{"compound": "ordered Hf0.5Ti0.5S2", "space_group": "I4_1/amd", "method": "PBE", "calculated smallest valence-to-conduction band gap at the same k-point [eV]": 1.139}
{"compound": "As2STe2", "space_group": "R3m", "system": "with the lattice vectors of Sb2STe2", "method": "HSE06@PBE", "calculated smallest valence-to-conduction band gap at the same k-point [eV]": 1.053}
{"compound": "strontium magnesium selenide SrMgSe2", "space_group": "R-3m", "system": "(0001)-plane biaxial strain: +1.5%", "method": "PBEsol+D3", "volume per atom [Å³/atom]": 24.9}
{"compound": "lead hafnium tantalum oxide Pb2HfTaO6", "space_group": "P4/mmm", "method": "MACE-MPA-0 (machine-learned potential)", "remark": "without LO-TO splitting", "highest-frequency Γ mode without LO–TO splitting [cm⁻¹]": 612}
{"compound": "Mn2HgTe3", "space_group": "I-4m2", "system": "no spin", "method": "PBEsol", "volume per atom [Å³/atom]": 26.4}
{"compound": "niobium molybdenum sulfide Nb2MoS6", "system": "2D sheet", "method": "PBEsol", "average nearest-neighbour interatomic distance [angstrom]": 2.425, "vertical height h between the lowest and highest atoms [angstrom]": 3.147, "unit cell dimension a [angstrom]": 3.247, "cell parameter along the b axis [angstrom]": 16.89, "average Nb-site bond length (6 nearest neighbors) [angstrom]": 2.449}
{"compound": "TiRu3O8", "space_group": "Immm", "system": "+1.6% biaxial strain in the (001) plane", "method": "r2SCAN", "volume per atom [Å³/atom]": 10.8}
{"compound": "α-NaOH", "space_group": "Cmcm", "system": "+4.5% biaxial strain in the (001) plane, other dimensions held", "method": "PBEsol+D3(BJ)", "conduction-band effective mass [m_0]": 0.49}
{"compound": "EuHg2Cd2", "space_group": "P42/mnm", "method": "PBE+U", "unit cell dimension a [angstrom]": 10.26, "c [angstrom]": 5.192}
{"compound": "Co-Fe compound CoFe", "space_group": "R-3m", "system": "[0001] axis strained uniaxially by +1.5%", "method": "MEAM (force field)", "strain-induced change in total energy [meV/atom]": 9.709, "σ (uniaxial, tension positive) [GPa]": 11.53}
{"compound": "SnTe2 (tin ditelluride)", "system": "2D sheet", "method": "LDA", "remark": "doubtful", "density of states within about 0.2 eV of the Fermi energy [states/eV per atom]": 0.522}
{"compound": "SnSeTe", "space_group": "P3m1", "method": "PBE+D3(BJ)", "density of states within about 0.2 eV of the Fermi energy [states/eV per atom]": 0.514, "mean magnitude of the group velocity on the Fermi surface [10⁵ m/s]": 7.177, "modulus of rigidity (Hill average) [GPa]": 7.76, "Hill-averaged Young's modulus [GPa]": 22.26, "single-crystal elastic constant C11 [GPa]": 80.07, "single-crystal elastic constant C12 [GPa]": 39.74}